Calculated properties

## Ta3Ir (Pm-3n)
PET-OMat-S (machine-learned potential) results
bulk modulus: 229 GPa

## LiBaGaP2 (C2/m, No. 12)
PET-OMat-S (machine-learned potential) results
bulk modulus: 44 GPa

## NaSrAs (F-43m)
SOGGA results
bulk modulus: 32 GPa

## NaMg2AlSe2S2 (Fmm2, No. 42)
DFT (r2SCAN) results
bulk modulus: 46 GPa